First-principles data

harmonic transition-state theory on RPBE//rev-vdW-DF2 predicts that the reaction Mo(PhMe)2* → Mo(cyclo[C(CH2)CHCHCHCHCH])(PhMe)* + H* on Mo(110) precovered with 9.1 CO per nm² (lateral cell area: 1.75 nm²) (remark: any barrier to entering the layer is left out; may be too fast, as any rise to the separated fragments isn't counted) has a log10 of the reaction probability per collision from the gas (300 °C, if the layer doesn't block it) of -19.1.